Formula & Space group & Case & Theory & Remark & Result \\
\hline
gas-phase reaction CrO2(NEtMe)2 → CrO2(NEtMe) + NEtMe & - & - & ωB97M(2)//PBE0-D3(BJ) & not checked against measurements; far from the other functionals & bond dissociation enthalpy at 298 K 286.7 kJ/mol \\
glassy InGaZnO$_4$ & - & O atom (bonded to 4 In; 3.09 Å from the defect) at interstitial H (charge +1; as a hydroxyl; nearest metals In at 2.4 Å, In at 2.7 Å, Zn at 2.8 Å, Ga at 2.8 Å and In at 2.9 Å) & DFT-r2SCAN & such values missed their lab check; a learned potential made the glass & quadrupole coupling C_Q of ¹⁷O 2.48 MHz; field-gradient asymmetry η 0.84 \\
pristine Mo(110) compared to a-SiO$_2$ with a surface OH density of 4.1 per nm² & - & initial uptake of bis(ethylbenzene)molybdenum after the inhibitor acetylacetone (enol) (100 Pa; a full layer wherever it stays), p$_{precursor}$ = 10 Pa & transition-state theory on rev-vdW-DF2//r²SCAN+rVV10 (no better than guessing on published processes) & this method missed its lab check on sticking probabilities; first steps on ideal surfaces, not a film's selectivity; one patch of a glass that a learned potential made; the limits are for a further step that takes 1 s or no time; the slab has a lower form; this approach missed its lab check on selectivity; uptake on Mo(110) is rough; uptake on SiO2 is rough & lower limit of log10 of the uptake rate on Mo(110) over that on SiO2 (150 °C) -15.9; lower limit of log10 of the uptake rate on Mo(110) over that on SiO2 (250 °C) -12.3; lower limit of log10 of the uptake rate on Mo(110) over that on SiO2 (350 °C) -9.8; upper limit of log10 of the uptake rate on Mo(110) over that on SiO2 (150 °C) -13.6; upper limit of log10 of the uptake rate on Mo(110) over that on SiO2 (250 °C) -7.7; upper limit of log10 of the uptake rate on Mo(110) over that on SiO2 (350 °C) -3.8 \\
polar orthorhombic (Pca21) Hf0.5Zr0.5O2 with La on 12.5% of the cation sites and compensating vacancies on 3.12% of the O sites & - & (001) film at 0% biaxial strain, one quasi-random Hf14Zr14La4O62 cell, single domain, axis 1 the long one and 3 along the polarization as counted from fluorite & r²SCAN+rVV10 & not checked against measurements & elastic constant C11 311 GPa; elastic constant C22 350 GPa; elastic constant C33 371 GPa; elastic constant C23 133 GPa; elastic constant C13 120 GPa; elastic constant C12 128 GPa \\
wurtzite Al0.67Sc0.33N with Zn on 2.08% of the cation sites and Ti on 2.08% of the cation sites & - & stress-free, one quasi-random Al30Sc16TiZnN48 cell & r²SCAN+rVV10 & - & density 3.463 g/cm³; effective polar phonon frequency (perpendicular to c) 608 cm-1; effective polar phonon frequency (along c) 480 cm-1 \\
Fe(CO)$_5$ (solid) & - & crystal of discrete molecules packed in C2/c, 2 f.u. in the primitive cell & rev-vdW-DF2 & - & mean Fe-C bond length 1.793 Å; shortest intermolecular O-C contact 3.22 Å; shortest intermolecular O-O contact 3.13 Å; shortest intermolecular C-C contact 3.77 Å; shortest intermolecular Fe-O contact 3.77 Å \\
low-cristobalite SiO$_2$(101) (single-silanol coverage: 4.9 nm⁻²) & - & band of the O-H stretch of weakly hydrogen-bonded OH bonded to Si (the lower in wavenumber of 2 such; one mode per cell) at the reacting site before the step O-HfCl3* + N2H4 → O-HfCl2(NHNH2)* + HCl (earlier: HfCl4 binds at O-H and loses Cl as HCl), supercell cross-section 1.6 nm² & r²SCAN+rVV10 & such values missed their lab check in r2SCAN+rVV10 & harmonic wavenumber 3634 cm-1; harmonic wavenumber with D in place of H 2647 cm-1 \\
gas-phase ion-pair formation e⁻ + In(OMe) → In⁺ + OCH3⁻ + e⁻ & - & - & B2GP-PLYP-D3(BJ)//ωB97X-D3(BJ) & not checked against measurements & thermochemical threshold energy at 0 K 7.71 eV \\
amorphous TiO$_2$ with 4.1 OH per 100 Å² of surface & - & reaction [C2H3O2]* + HfCl4 → Cl* + [C2H3O2]HfCl3* at a full inhibitor layer of acetic acid (bound by AcOH + OH* → C2H3O2* + H2O; 4.1 per nm²), less one molecule per cell,, 1.46 nm² surface unit cell, gas-phase pressure of 10 Pa & transition-state theory on ωB97M-V//r²SCAN+rVV10 & not checked against measurements; one patch of a glass that a learned potential made; with estimated vibrations & log10 of the rate constant of the reaction from the adsorbed state in s⁻¹ (250 °C) 3.8 \\
HF$_2$⁻ attack on the germanium model cluster Ge(GeH$_3$)$_3$-H in water with cleavage of the Ge–H bond & - & adduct-free direct pathway, 1 M etchant, 3 added explicit waters & LC-ωPBE-D3(BJ)/SMD//B3LYP-D4 & this method missed its lab check; ωB97M-V's barriers for Ge and SiGe are far above those from measured etch rates & Gibbs energy barrier at 25 °C (largest rise from the reactants or any minimum reached first) 143.2 kJ/mol; log10 of the Eyring rate per bond in s⁻¹ (25 °C, 1 mol/L of etchant) -12.3 \\
aqueous reaction H2O + Si(OH)3(OSi(OH)2(NHSiH3)) → SiH3(NH2) + Si(OH)3(OSi(OH)3) & - & undissociated solutes at 1 mol L⁻¹ in pure water, no explicit solvent molecules & ωB97M-V/C-PCM//B3LYP-D4 & checked against only a few measurements & Gibbs energy of reaction at 25 °C -38.5 kJ/mol \\
gas-phase reaction Bi(NMe2)3 + H2O → Bi(NMe2)2(OH) + HNMe2 & - & - & transition-state theory on ωB97M-V//PBE0-D3(BJ) & not checked against measurements; the barrier from the reactants' complex may be much higher & log10 of the rate per molecule in s⁻¹ under 100 Pa of the co-reactant (200 °C) 2.2; log10 of the rate per molecule in s⁻¹ under 100 Pa of the co-reactant (300 °C) 2.3; log10 of the rate per molecule in s⁻¹ under 100 Pa of the co-reactant (400 °C) 2.4 \\
gaseous GeCl(NH2) & - & name: amidochlorogermanium & ωB97X-D3(BJ) & - & Hirshfeld charge on the Ge atom 0.31 e; Hirshfeld charge on the Cl atom -0.23 e; Hirshfeld charge on the amido ligand -0.08 e \\
amorphous Si3N4 with 4.3 NH2 and 4.3 NH per nm² & - & reaction N-H* + Ru(EtCp)(dmpd) → N-Ru(EtCp)* + Hdmpd (Ru(EtCp)(dmpd) = (2,4-dimethylpentadienyl)(ethylcyclopentadienyl)ruthenium) at a full inhibitor layer of acetic acid (bound by AcOH + NH2* → C2H3O2* + NH3; 4.3 per nm²), less one molecule per cell,, 1.16 nm² cell & r²SCAN+rVV10 & not checked against measurements; its edge-sharing tetrahedra may be unusually reactive; one patch of a glass that a learned potential made; the slab has a lower form & reaction energy (from the separated reactants to the adsorbed products) 1.11 eV; reaction energy (from the separated reactants to the separated products) 1.84 eV \\
CH$_3$CCHCCH$_2$ on the mixed aluminum/rhodium-terminated RhAl (110) surface & - & - & rev-vdW-DF2 & - & net Bader charge on the adsorbate -1.50 e; work function change on adsorption (one adsorbate per 1.01 nm²) -0.55 eV; highest harmonic wavenumber of the adsorbate 3033 cm-1 \\
TaLiO$_3$ & #161 & LiNbO$_3$-type crystal, 1D strain normal to (10$\bar{1}$0), transverse cell dimensions held constant & DFT-r2SCAN & - & volume change (at 1.2% tensile strain) 1.2 %; volume change (at 3% tensile strain) 3.0 %; volume change (at 6% tensile strain) 6.0 %; volume change (at 7.5% tensile strain) 7.5 %; volume change (at 8.1% tensile strain) 8.1 %; volume change (at 8.6% tensile strain) 8.6 % \\